Q: What does r²SCAN give for F on O's site next to La on Hf's site in monoclinic HfO2 in P21/c?
A: The lowest energy found relative to the nearest pair (charge 0, 4.87 Å apart) is 0.41 eV and the lowest energy found relative to the nearest pair (charge 0, 4.98 Å apart) is 0.38 eV.

Q: What does r2SCAN+rVV10 give for the (0001) face of Zr₅Te₆ in P3̄m1, no. 164 (top layer 3 Te, then 7 Zr, 3 Te, 3 Te, 3 Te and Zr)?
A: The work function is 4.20 eV.

Task: estimate the HSE result for P on C's site next to Si on C's site in 4H-SiC in P63mc.
Answer: transition level above valence band (+2/+1) 0.07 eV and transition level below conduction band (+2/+1) 3.07 eV

Task: estimate the r²SCAN result for the (011̄2) face of Pd₂Ni₃ in R3̄m, no. 166 (top layer a half-occupied layer of Ni, then Ni and Pd).
Answer: work function 4.78 eV

Task: estimate the r2SCAN with HSE06 band edges result for La on Ba's site in Ba2InNbO6 in Fm-3m (remark: further charges may be stable).
Answer: emission width at 300 K (hole capture at charge 0) 0.64 eV

Task: estimate the r2SCAN+U result for the (111̄) face of MoLaO₄ in C2/c, no. 15 (top layer a half-occupied layer of O, then Mo, O, O, La, O, O, La, O, O, Mo, 2 O and Mo, from the bulk band edges).
Answer: electron affinity 4.90 eV

Q: What does r²SCAN give for a neutral Ge vacancy (V(Ge)) in CuHf₂Ge in P2₁/m, no. 11 (Ge-rich growth conditions)?
A: The unrelaxed formation energy is 3.58 eV and the change of net moment is 0.0 μB.

Task: estimate the DD-RSH-CAM result for a S vacancy (V(S)) in Zn₃Mg₂SeS₄ in I4̄m2, no. 119 (Wyckoff 4f, x = 0, y = 0.5, z = 0.05).
Answer: transition level above valence band (+2/0) 2.46 eV, transition level below conduction band (+2/0) 1.79 eV, transition level above valence band (0/-1) 3.81 eV, transition level below conduction band (0/-1) 0.44 eV, transition level above valence band (-1/-2) 3.92 eV and transition level below conduction band (-1/-2) 0.34 eV

Task: estimate the HSE result for a Cl atom occupying a F lattice site (Cl(F)) in α-aluminium fluoride (remark: further charges may be stable).
Answer: zero phonon line (electron capture at charge +1) 8.22 eV, relaxation energy (electron capture at charge +1) 1.78 eV, mean phonon energy (electron capture at charge +1) 62 meV, lower bound on the Huang Rhys factor (electron capture at charge +1) 28.5, classical barrier to nonradiative capture (electron capture at charge +1) 5.82 eV and emission peak if radiative (electron capture at charge +1) 6.44 eV

Q: What does r2SCAN+rVV10 give for the (101̄4) face of EuCsS₂ in R3̄m, no. 166 (top layer S, then CsEu)?
A: The moment within spheres of topmost atoms (Eu) is 6.34 μB.

Task: estimate the r²SCAN result for the (110) surface of YCr4Al8 in I4/mmm (ending in half a plane of Cr over 2 Al).
Answer: moment within spheres of topmost atoms (Cr) 3.41 μB

Task: estimate the HSE result for P on Si's site next to interstitial F in zinc-blende SiGe in F-43m (an ordered alloy) (remark: shallow levels aren't counted).
Answer: lowest stable charge 0 e

Task: estimate the r2SCAN+rVV10 result for the (010) face of InMg₂AgSe₄ in Cm, no. 8 (top layer InMg2AgSe4, then InMg2AgSe4).
Answer: tensile surface stress averaged over directions 0.4 N/m

Q: What does r2SCAN+rVV10 give for the (101̄1) face of ordered HgTe₀.₂Se₀.₈ in P3m1, no. 156 (top layer Se, then Hg, Se and Hg)?
A: The work function is 4.62 eV.

Q: What does HSE give for the (001) surface of NiSeO4 in Cmcm (ending in half a plane of Ni over O, from the bulk band edges)?
A: The electron affinity is 3.31 eV.

Task: estimate the r²SCAN result for the (101̄1) face of SrB₃F₁₂ in P6₃/m, no. 176 (top layer a half-occupied layer of F, then F (out of BF), F (out of BF), B (out of BF), F, B (out of BF), a half-occupied layer of F and 3 F) (remark: The work function lies outside the usual range, so it may be wrong).
Answer: tensile surface stress averaged over directions 0.2 N/m

Task: estimate the r²SCAN result for the (100) face of Nb₃SiC in Cmcm, no. 63 (top layer Nb₃SiC, then Nb₃SiC).
Answer: surface energy 3.07 J/m²

Task: estimate the r2SCAN+rVV10 with HSE06 band edges result for a native Zn interstitial (Znᵢ) in BeZn₃Te₄ in P4̄3m, no. 215 (remark: further charges may be stable).
Answer: unpaired electrons (charge +2) 0.00, unpaired electrons (charge +1) 1, unpaired electrons (charge 0) 0.00 and unpaired electrons (charge -2) 0.00

Task: estimate the r²SCAN result for Mn at infinite dilution in L12 CuNi₃ (remark: it replaces Cu; with a chemical potential of 0.0 eV for the replaced atom).
Answer: heat of solution from its element -0.92 eV

Q: What does r2SCAN with HSE06 band edges give for a Sb atom occupying a Ge lattice site (Sb(Ge)) in Be₂Ge₂AsP₃ in C2, no. 5?
A: The unpaired electrons (charge +1) is 0.00 and the unpaired electrons (charge 0) is 1.

Q: What does r²SCAN give for the (111) face of Ga₂CuNb in P4/mmm, no. 123 (top layer Ga2CuNb, then Ga2CuNb)?
A: The work function is 4.59 eV.

Q: What does r²SCAN give for the (101) face of NbGaSr₂O₆ in I4/m, no. 87 (top layer a half-occupied layer of Ga, then O, from the bulk band edges)?
A: The ionization potential is 5.14 eV.

Task: estimate the r2SCAN+rVV10 result for the (010) face of SnZnSbP in Cc, no. 9 (top layer Zn, then P).
Answer: outer atoms move out from slab middle (Zn) -0.62 Å

Task: estimate the r2SCAN+rVV10 result for the (011) face of In₂BiS₄ in Imma, no. 74 (top layer Bi, then In and, on the other side, top layer In, then 2 S).
Answer: mean surface energy 0.30 J/m² and mean tensile surface stress averaged over directions 0.8 N/m